Calculated properties

At the LAK level, RbNa<sub>2</sub>P (#225) shows a net spin moment of 0.00 μB/atom.
At the r²SCAN level, Ba<sub>3</sub>MoS<sub>6</sub> (#14) shows a net spin moment of 0.00 μB/atom.
At the r2SCAN+U level, LaNi2NO5 (P-1) (remark: the magnetic order is undecided) shows a net spin moment of 0.00 μB/atom.
At the r2SCAN+U level, Li<sub>5</sub>NiO<sub>4</sub> (#59) shows a net spin moment of 0.00 μB/atom.
At the r²SCAN level, Ti<sub>4</sub>SiN<sub>2</sub> (#63) shows a net spin moment of 0.00 μB/atom.
At the r2SCAN+rVV10 level, YGeF7 (Pmmn) shows a net spin moment of 0.00 μB/atom.
At the r²SCAN level, Ag<sub>2</sub>Zn<sub>3</sub>O<sub>4</sub> (#9) shows a net spin moment of 0.00 μB/atom.
According to r²SCAN, Ga4Ge3 (P-4m2) has a net spin moment of 0.00 μB/atom.